{"compound": "Si₀.₅Ge₀.₅(100)-(2×1):H (1 H per dimer atom)", "system": "reaction Si-H* + MoO2Cl2 → Si-(MoO2Cl2·H)*, 1.22 nm² periodic slab model", "method": "r2SCAN+rVV10", "remark": "one random arrangement of the alloy", "length of the new H-Mo bond in the product [Å]": 1.69, "length of the new O-Si bond in the product [Å]": 1.66}